First-principles data

compound & symmetry & system & theory & remark & initial-state N 1s binding-energy shift from the perfect crystal (mean over 3 atoms 2.4 Å from the defect's centre) [eV] & initial-state N 1s binding-energy shift from the perfect crystal (mean over 6 atoms 2.9 Å from the defect's centre) [eV] \\
\hline
beta-Si$_{3}$N$_{4}$ & P6$_{3}$/m & Pt at an interstitial site, charge 0 & r2SCAN meta-GGA & such values missed their lab check & 0.76 & 0.04 \\